We ran rev-vdW-DF2 on dissociation of adsorbed Ni(CH2CHCH2)2 into Ni(CH2CHCH2)(CH2CCH2)* and H* on Si-terminated NiSi2(111) (remark: this method missed its lab check; the barrier may be too low, as DFT didn't follow the whole path) and found that its barrier height from the adsorbed reactant to the transition state is 1.43 eV and its transition-state energy relative to the gas-phase reactant is -1.47 eV.

We ran transition-state theory on rev-vdW-DF2//r2SCAN+rVV10 on the reaction O-H* + MoO2Cl2 → O-MoO2Cl* + HCl at a full inhibitor layer of 1,3-diisopropylimidazol-2-ylidene (bound by IiPr + H* → C9H17N2*; 0.7 per nm²) on amorphous SiO2 with 4.1 OH per nm² (1.45 nm² cell, gas at 10 Pa) (remark: not checked against measurements; from a constrained structure, not a true saddle; one patch of a glass that a learned potential made; the slab has a lower form; with estimated vibrations) and found that its Arrhenius activation energy of the reaction from the adsorbed state at 400 °C is 0.85 eV, its log10 of the first-order rate constant for reaction of the adsorbed species, in s⁻¹, at 400 °C is 6.9 and its log10 of the reaction probability per surface collision at 400 °C is -1.8.

When the reaction GaCl3(g) → GaCl2* + Cl* (dissociative adsorption) at the two atoms of one dimer (bare Ge and bare Ge) on otherwise chlorine-terminated Ge(001) 2x1 surface (2.56 nm² slab cell) is calculated with HSE06-D3(BJ)//r2SCAN+rVV10 (remark: r2SCAN+rVV10 missed its lab check on barriers; a higher saddle may lie on the way; a lower path may exist; the saddle covers only a later part of the step), the Ea from the start of the path is 0.03 eV, the apparent barrier referenced to separated reactants is -1.77 eV and the reverse barrier height Eb,rev is 0.11 eV.

We ran r2SCAN on pyrite-type PtBi2 (geometry optimized at the r²SCAN level) (remark: without dispersion, so weakly bound layers or chains may lie too far apart) and found that its average Fermi velocity is 6.79 ×10⁵ m/s.

When an O atom (neighbours Ga at 1.98 Å (which has 4 O), In at 2.18 Å (5 O), In at 2.27 Å (4 O), In at 2.53 Å (6 O); 2.58 Å from the defect) at an O vacancy holding one H (charge +1; as H on metal; the missing O was bonded to 1 In and 2 Ga; nearest metals Ga at 2.1 Å, In at 2.3 Å, Ga at 2.7 Å, Ga at 3.3 Å and In at 3.5 Å) in a-InGaO (In:Ga = 3:1) is calculated with HSE06 on r2SCAN geometries (remark: such values missed their lab check; a learned potential made the glass; the sign means little, as η is near 1), the nuclear quadrupole coupling constant C_Q of ¹⁷O is 2.37 MHz and the asymmetry parameter η of the electric field gradient tensor is 0.97.

When WCl6 adsorbed on bare monoclinic ZrO2(-111) (coverage 0.75 per nm², reacted: split into WCl5 (on O and Zr) and Cl (on Zr), 1 W-Cl bond opened) is calculated with r2SCAN+rVV10 (remark: not checked against measurements; other products may be lower), the reactive adsorption energy relative to the gas-phase molecule (negative = exothermic) is -3.48 eV.

We ran optB88-vdW//rev-vdW-DF2 on C adatom on W(110) (remark: the same calculation in rev-vdW-DF2 missed its lab check) and found that its ΔE_form (ref. CH4(g) and H2(g)) is 0.80 eV.

We ran r2SCAN on r2SCAN+rVV10 geometries on an O atom (bonded to 3 Ir of the surface) of adsorbed atomic O on Ir(111)-(2×2)-O (θ = 1/4, fcc sites) (adsorbed at a surface density of 0.98 × 10¹⁴ per cm²) and found that its ground-state partial charge on O from Bader analysis is -0.74 e, its Bader charge on O in the core-hole state, including the charge of the hole is -0.60 e and its gain in QTAIM electron population of the adsorbate due to the core hole (exaggerates the charge transfer) is 0.86.